First-principles data

compound	symmetry	functional	remark	bulk modulus [GPa]
InSrBa2O	#123	MACE-MPA-0 (machine-learned potential)	-	34
Mg7Ca	#187	PET-OMAD-S (machine-learned potential)	-	31
Mo3Ti	#123	PET-OMAD-S (machine-learned potential)	-	206
CuZnLaCa	#156	PBEsol	-	49
LuLa3Se4F4	#44	PET-MAD-S 1.6 (machine-learned potential)	-	44
Nb4ZnC2S	P-6m2	SevenNet-0 (machine-learned potential)	-	143
AlHf2N	#71	PBEsol	-	155
TiNbZrN3	#164	PBEsol	-	295
V2CuGa	P4/mmm	PET-OMat-S (machine-learned potential)	-	139
YRbSeTe	#160	PBEsol	-	34
BeMgSbH	#156	PET-OMAD-S (machine-learned potential)	-	60
TaW5	Cmmm	SevenNet-l3i5 (machine-learned potential)	-	301
Bi2HfBaO8	#12	PBEsol	-	61
HfTi2SiC4	P3m1	PET-OMat-S (machine-learned potential)	-	157
AlInSc2C	#123	PET-OMAD-S (machine-learned potential)	-	105
TiSiC2	#8	PBEsol	-	191
Sb2SO6	#15	PBEsol	-	36
Ga3BN2P2	#115	HSE06	-	152
Mg2KBO3Br2	#155	PBEsol	-	30
Cs3LaIn2S6	Cm	PET-OMat-S (machine-learned potential)	-	37
Cd2MgS2Se	#119	PBEsol	-	57
Al4Mo	#87	SevenNet-0 (machine-learned potential)	doubtful: it relaxed to a cell whose proportions differ from the given one's by over 8%	114
ordered AlP0.4As0.6	#160	PET-MAD-S 1.6 (machine-learned potential)	-	72
AlCd4Ir4B	#12	PET-OMAD-S (machine-learned potential)	-	155